DFT results

| formula | system | theory | remark | result |
|---|---|---|---|---|
| a free-standing (001) film of 6 cation layers cut from antipolar orthorhombic (Pbca) ZrO2 | indexed on a 10.1 × 5.3 × 5.1 Å cell, at +3% biaxial strain, bare | one-shot HSE06 on r2SCAN+rVV10 orbitals and geometries | not checked against measurements; the k-mesh can miss a band edge | average bulk-based EA of the two surfaces 3.53 eV |
| free-standing (100) slab of polar orthorhombic (Pca21) Hf₀.₅Zr₀.₅O₂ with 6 cation layers | 1 H₂O adsorbed for every 26 Å² of each face, alternately stacked Hf and Zr planes, polar direction parallel to c | r2SCAN+rVV10 | not checked against measurements; sensitive to the arrangement of H; the k-mesh can miss a band edge | electron affinity of the P+ face measured from the bulk E_C 2.60 eV; electron affinity from the bulk CBM at the negative polar surface 2.81 eV |
| isolated slab with 4 metal-atom layers built from bulk non-polar Pbcn HfO₂ in the (110) orientation | 4.9 x 5.7 x 5.2 Å reference cell for hkl, uncovered surfaces | r2SCAN+rVV10 | not checked against measurements; the k-mesh can miss a band edge | average bulk-based EA of the two surfaces 1.68 eV |